Calculated properties

4H-SiC [P63mc], Au substituting for Si (site 2 of 2), 1 in 16 by SG4 -> ΔE_sub 5.92 eV
PdRuF6 [R-3], (10-10) surface, 7.2 Å film by optB88-vdW -> magnetic moment 0.22 Bohr magnetons per atom
Au₂Cs₃Br [P4/mmm], (101) surface, 8.0 Å film by r2SCAN+D3(BJ) (remark: doubtful: it includes the strain energy of another functional's geometry) -> surface energy 0.35 J/m2
Co2Se3, (0001) film, about 10 Å thick, with Mn for the outermost Co by DFT-HSE06 (remark: doubtful: a label or description may not fit the structure that was computed) -> largest single-site spin moment (m_max) 3.644 μ_B
Pb2CdSeTe2 [P-3m1], neutral Te-on-Pb antisite, 24-atom cell, from the pure elements by DFT-r2SCAN -> formation energy 1.62 eV
Ti2GaC [R-3m], (11-20) surface, 7.6 Å film by r2SCAN+SOC -> electronic density of states near the Fermi level (within about 0.2 eV) 0.648 states/eV per atom
SnAuBa [P6₃/mmc], (112̄0) surface, 4.7 Å film by r2SCAN+SOC -> electronic density of states near the Fermi level (within about 0.2 eV) 1.089 states/eV per atom
Pt₂IrCr [P4/mmm] by DFT-PBEsol -> electronic density of states near the Fermi level (within about 0.4 eV) 1.014 states/eV per atom, spin polarisation in the vicinity of the Fermi level 51.72 %, largest single-site spin moment (m_max) 2.382 μ_B